Computed values

hybrid DFT (HSE06) predicts that triclinic B9 Be1 H3 O16 in P1, triclinic has a calculated least direct gap of 9.54 eV.

r2SCAN+rVV10 predicts that Bi2CrS4 in P-1 (remark: the magnetic order is undecided) has a largest atomic moment of 2.67 μB, a magnetisation of 0.00 T, a size of the spin polarisation at Fermi level of 0.00 % and a lead of parallel spins over the best other order of -11 meV per magnetic atom.

DFT (r2SCAN) predicts that an orthorhombic Ni3 Pd11 Sb2(100) slab in Pmmn, orthorhombic has a surface energy of 1.51 J/m².

r2SCAN+rVV10 predicts that orthorhombic Br1 H1 Mn1 S1 in Pmn21, orthorhombic has a magnetic moment of 0.00 μB per atom.

DFT (r2SCAN) predicts that monoclinic Cu1 O6 Sc3 in C2/m, monoclinic has a volume of 11.4 Å³ per atom.

DFT (r2SCAN) gives triclinic Ga2 Mo1 O5 in P-1, triclinic a calculated band gap of 0.32 eV.

DFT (r2SCAN) predicts that orthorhombic La3 Si5 Y2 in Pnma, orthorhombic has a density of 5.06 g/cm³, an energy above competing phases of 22 meV/atom, a cohesive energy of 5.16 eV/atom and a states at Fermi level of 0.64 per eV per atom.

DFT (r2SCAN) predicts that monoclinic In2 Nb1 O5 in P2/c, monoclinic has a volume of 13.4 Å³ per atom.

DFT (r2SCAN) predicts that monoclinic ordered KBa2SrCrZr0.5Ti0.5Ru2O12 in C2/m, monoclinic has a largest atomic moment of 2.18 μB, a magnetisation of 0.00 T and a lead of parallel spins over the best other order of -229 meV per magnetic atom.

DFT (r2SCAN) predicts that monoclinic Cu2GeS3 in Cc has a volume of 18.3 Å³ per atom.

DFT (r2SCAN) gives an orthorhombic Al1 B12 La4 Mn3 Si4(120) slab in C222, orthorhombic a work function of 3.78 eV.

r2SCAN+U+rVV10 predicts that tetragonal FeSbO4 (iron(III) antimonate) in I41md, tetragonal has a calculated band gap of 1.87 eV.

DFT (r2SCAN) predicts that orthorhombic B1 Mn3 in Pnma, orthorhombic has a magnetic moment of 0.00 μB per atom.

DFT (r2SCAN) gives tetragonal C1 Cr1 Hf1 Ti1 in P4mm, tetragonal a largest atomic moment of 2.55 μB, a magnetisation of 0.11 T, a size of the spin polarisation at Fermi level of 76 % and a lead of parallel spins over the best other order of -107 meV per magnetic atom.

r2SCAN+rVV10 gives a rhombohedral Cs2 F3 Mo3 Na1 O9(02-21) slab in R3, rhombohedral a surface energy of 0.52 J/m².

DFT (r2SCAN) gives tetragonal Ag1 Ce1 Se2 in I41md, tetragonal a largest atomic moment of 1.02 μB, a magnetisation of 0.00 T and a lead of parallel spins over the best other order of -2 meV per magnetic atom.

G0W0@HSE06 predicts that TlMgGaF6 in Imma has a least direct gap by G0W0 from HSE06 of 9.55 eV and an excess of the least direct gap over the band gap by G0W0 from HSE06 of 0.01 eV.

r2SCAN+rVV10 gives monoclinic In2 Se5 Zn2 in Pc, monoclinic a magnetic moment of 0.00 μB per atom.

r2SCAN+rVV10 predicts that monoclinic Bi5 Ni2 Sc1 Y2 in P21/m, monoclinic has a volume of 25.6 Å³ per atom.

DFT (r2SCAN) gives orthorhombic C1 Pd2 in Pmmn, orthorhombic a volume of 13.0 Å³ per atom.

DFT (r2SCAN) gives monoclinic Ge3 La1 Sc2 in C2/m, monoclinic a magnetic moment of 0.00 μB per atom.

DFT (r2SCAN) predicts that tetragonal Co4 Fe1 Ga3 in P4/mmm, tetragonal has a density of 8.93 g/cm³, an energy above competing phases of 18 meV/atom, a cohesive energy of 4.21 eV/atom and a states at Fermi level of 0.25 per eV per atom.

hybrid DFT (HSE06) predicts that trigonal Ba1 Fe4 Mg1 O8 in P-31m, trigonal has a volume of 12.6 Å³ per atom.

DFT (r2SCAN) predicts that monoclinic La3 Pt1 Rh2 in P21/m, monoclinic (no spin) has a formation energy of -0.96 eV per atom.

r2SCAN+rVV10 gives NbSn2Bi in P-1 a density of 8.98 g/cm³, a cohesive energy of 4.13 eV/atom and a states at Fermi level of 0.456 per eV per atom.

DFT (r2SCAN) predicts that ZrTi2Mo2N5 in C2/m has a shear modulus of 120 GPa and a Young's modulus of 315 GPa.

DFT (r2SCAN) predicts that antiperovskite Mn3HgN has a largest atomic moment of 3.42 μB, a magnetisation of 0.61 T, a size of the spin polarisation at Fermi level of 32 % and a lead of parallel spins over the best other order of -29 meV per magnetic atom.

r2SCAN+DMFT at 600 K with a fixed double counting, paramagnetic gives cubic C5 Mn12 Mo12 in F-43m, cubic (double counting: fixed, bands: r2scan, kelvin: 600) a paramagnet's gap by DMFT of 0.0 eV, a paramagnet's largest lasting local moment along one axis by DMFT of 1.26 μB and a largest instantaneous local moment along one axis by DMFT of 2.42 μB.

r2SCAN+rVV10 predicts that trigonal Cu1 O6 Sb1 Ti2 in P31m, trigonal has a formation energy of -2.40 eV per atom.

DFT (r2SCAN) gives the (010) surface plane of orthorhombic LiAlH4 (LAH) in P21212, orthorhombic a surface energy of 0.40 J/m².

r2SCAN+U predicts that Ti3SiO6 in P-1 has a calculated band gap of 0.95 eV.

DFT (r2SCAN) predicts that tetragonal Mn1 N1 Nb1 in P4/nmm, tetragonal has a formation energy of -0.81 eV per atom.